gas-phase dissociation AlMe(NEtMe)⁺ → AlMe⁺ + NEtMe
functional: ωB97M-V//ωB97X-D3(BJ)
remark: not checked against measurements
dissociation energy at 0 K: 4.19 eV

fragmentation of gas-phase Ni(CO)$_3$(PF$_3$)⁺ to PF$_3$⁺ and neutral Ni(CO)$_3$
functional: ωB97M-V//ωB97X-D3(BJ)
remark: not checked against measurements; the double hybrid and the other functionals disagree
dissociation energy at 0 K: 4.55 eV

gas-phase dissociation InH(NMe2)⁻ → InH + NMe2⁻
functional: ωB97M-V//ωB97X-D3(BJ)
remark: not checked against measurements
dissociation energy at 0 K: 2.26 eV

gas-phase dissociation Si(OH)3(OEt)⁺ → Si(OH)2(OEt)⁺ + OH
functional: ωB97M-V//ωB97X-D3(BJ)
remark: not checked against measurements
dissociation energy at 0 K: 2.47 eV